Calculated properties

HSEsol run on SrIn₂P₂(112̄0) surface (R3̄m, no. 166), film 8.2 angstroms in thickness finished: theoretical Eg (direct) = 0.977 eV
r2SCAN+D4 run on uranyl metaborate (UB₂O₆) (C2, no. 5) finished: theoretical Eg (direct) = 2.785 eV